Calculated properties

Formula, Space group, System, Functional, Remark, Result
Al(CH3CH(CH2)CH3)2(CH2CHCH2) on Al-terminated NiAl(100), -, -, rev-vdW-DF2, this method missed its lab check, adsorption energy ΔE_ads (exothermic negative) -3.05 eV; formation energy referenced to solid Al and gas-phase CH4 and H2 5.43 eV
[Ru(C5H7O2)(OH)3(H2O)] dissolved in water, -, "octahedral, triplet, ligand bound by 2 carbonyl O; ligand, in any protonation state: acetylacetonate", B3LYP-D4/C-PCM with no outer waters, -, highest harmonic frequency 3789 cm⁻¹
bixbyite diindium trioxide, -, "silver substituting for indium, charge +1, spin 1/2, on the In site with 6 O at a mean 2.18 Å, about Ci symmetry, nucleus: In with 6 O at 2.11 to 2.22 Å, 3.84 Å from the atom with the most spin, mean of 2 alike", HSE, the isotropic part lacks core polarization, smallest-magnitude principal value of the ¹¹⁵In hyperfine tensor -6.80 MHz; ¹¹⁵In A-tensor principal component (middle in magnitude) -8.69 MHz; ¹¹⁵In HFC tensor principal value of greatest magnitude -8.85 MHz
Rh on the Pt site with a neighbouring Se vacancy in a free-standing 1T-PtSe2 monolayer, -, -, HSE, "such sites, shapes and spins missed their lab check", "shortest Rh–Se bond length, charge state -1 2.39 Å; Rh Bader charge, charge state -1 0.28 e"
"Si(100)-(2×1), with one F on each dimer atom", -, "surface F atom (bonded to Si, and to Al of the adsorbate; level with the adsorbate-free surface's top heavy atom) beside intact adsorbed AlMe2(OiPr), coverage 0.85 per nm²", r2SCAN ΔSCF on r2SCAN+rVV10 geometries, "its lab check passed, but had no case like this; at best metastable, as a reacted form is lower", "F 1s BE (vs. E_vac of the adsorbate-free surface, one-point calibration to experiment) 693.20 eV"
first transition state in the aqueous cleavage of the Si-C bond of SiF3-CH2SiH3 (a cluster model of SiC or SiCO) by F⁻ with NH4⁺, -, "3 further explicit waters, etchant at 1 mol/L, its parts already together, associative path; at this point: Si-F forms and Si-O forms", ωB97M-V/SMD//B3LYP-D4, -, Si-C Wiberg bond order (bond to the leaving group) 0.77; IAO charge on the central Si atom 1.93 e; IAO charge on the leaving C -1.14 e
reaction Ru(PhEt)(chd)* + O* → Ru(cyclo[CH2CHCHCHCHCH])(PhEt)* + OH* on Ru(0001), -, "PhEt: ethylbenzene, chd: 1,3-cyclohexadiene", harmonic transition-state theory on RPBE//rev-vdW-DF2, "an adsorbate's ring lies on the surface, and has nearly left its metal", "log10 of the reverse rate coefficient in s⁻¹ per surface site at 300 °C, for unit coverages of the reacting species -5.3"
"clean, OH-free siloxane surface of α-quartz SiO2(0001)", -, "reaction H2 → H* + H* (dissociative adsorption), 1.44 nm² cell", transition-state theory on HSE06-D3(BJ)//r2SCAN+rVV10, r2SCAN+rVV10 missed its lab check on barriers; another bond may react more easily; may be largely strain, log10 of the reaction rate per free site (s⁻¹) from the gas phase at 1 Torr and 100 °C -40.2; log10 of the reaction rate per free site (s⁻¹) from the gas phase at 1 Torr and 200 °C -30.9; log10 of the reaction rate per free site (s⁻¹) from the gas phase at 1 Torr and 300 °C -24.8; log10 of the reaction rate per free site (s⁻¹) from the gas phase at 1 Torr and 400 °C -20.5
bilayer of GaSe-type GaInS2 (S-Ga-In-S from the bottom) sliding from AbbA BaaB to AbbA CbbC stacking, -, "sites lettered from the bottom, anions in capitals", r2SCAN+rVV10, -, lattice const. (fixed to the 1L value) 3.709 Å
cadmium monosulfide, "F-43m, No. 216", "in tension along [100], other stresses relaxed", GGA-PBEsol, the same calculation in r2SCAN missed its lab check; in r2SCAN an instability sets in before the peak, "theoretical tensile strength, taken at the first true-stress peak 22.6 GPa"
aluminium nitride, -, "defect pair of zinc substituting for aluminum and zirconium substituting for aluminum, charge +1, spin 1/2, about Cs symmetry, nucleus: Zr with 5 N at 2.03 to 2.93 Å, part of the defect, 4.98 Å from the atom with the most spin", r2SCAN on HSE06 geometries, the isotropic part lacks core polarization; in a test radical the isotropic part was over 25% off the all-electron value, axial hyperfine parameter b of ⁹¹Zr (defined by A∥ = a + 2b) -1.31 MHz
nitrided SiO2 layer on the basal faces of 4H-SiC, -, "interstitial H (charge -1; 3.1 Å into the amorphous SiO2 from the interface at the Si face (0001) of 4H-SiC; nearest its centre are H at 0.0 Å, Si at 1.5 Å and O at 2.2 Å) in a stack", PBEsol on HSE06 geometries, atoms' shifts narrowly missed their lab check; one small model of the interface, defect-induced initial-state Si 2p core-level shift for one atom 1.5 Å from the defect center -1.21 eV; defect-induced initial-state O 1s core-level shift for one atom 2.2 Å from the defect center -1.36 eV; defect-induced initial-state O 1s core-level shift for one atom 2.3 Å from the defect center -1.52 eV; defect-induced initial-state O 1s core-level shift for one atom 2.4 Å from the defect center -1.20 eV; defect-induced initial-state Si 2p core-level shift for one atom 2.5 Å from the defect center -0.93 eV; defect-induced initial-state O 1s core-level shift for one atom 2.6 Å from the defect center -0.66 eV
the gas-phase reaction CoCp2 + Si(OCH3)(OSiH3)3 → Co(CH3O)Cp + Si(OSiH3)3(cyclo[CHCHCHCHCH]), -, second reactant: a molecular model of a methoxy group; surface modeled: silica, PBE0-D3(BJ)//ωB97X-D3(BJ), not checked against measurements, enthalpy change from reactants to products at 298 K 164.7 kJ/mol
Mg at the coincidence interface of Ir(111) with cubic (3C) SiC(111) terminated by Si, -, "one solute atom per 0.77 nm², matched at 4:3 surface cells, rotated by 30°, SiC strained by 1.9% and 1.9%", RPBE, "the same calculation in r2SCAN missed its lab check; an idealized interface, with no sites tried inside the SiC; the conductor would break within itself first; includes a transfer of charge that parted faces wouldn't have", "Rice-Wang embrittlement energy per solute atom, signed negative for embrittlers and positive for cohesion enhancers, solute ending up on the SiC fracture surface 0.08 eV"
H elimination from adsorbed Si3H8 to adsorbed SiH3SiH2SiH2 on Si-terminated PtSi(011) (lattice axes b < a < c) carrying 6.3 Cl/nm², -, 1.58 nm² cell, RPBE//rev-vdW-DF2, the surface itself rearranges, reverse reaction barrier with respect to separately adsorbed products 0.69 eV; transition-state energy referenced to the vapour-phase reactant 2.06 eV
H3PO4-assisted hydrolysis of the Si–O bond in the SiO2 cluster model Si(OH)F2-OSi(OH)3 in aqueous solution, -, "3 further explicit waters, etchant at 1 mol/L, associative path", ωB97M-V/SMD//B3LYP-D4, this method missed its lab check, Gibbs free energy of the third intermediate (adduct) relative to the separated reactants at 25 °C 38.1 kJ/mol